{"compound": "monoclinic HfO₂", "system": "C_O–La_Hf pair, O site type: 4 × Hf at mean 2.20 Å, spin polarization 1 μB at q = 0 and 0 μB at q = -1", "method": "DD-r²SCAN", "remark": "the host also self-traps holes; such values missed their lab check", "vertical luminescence energy for valence-band hole capture, initial defect charge -1 [eV]": 2.56, "vertical optical ionization energy, hole to the valence band, initial charge state 0 [eV]": 4.90}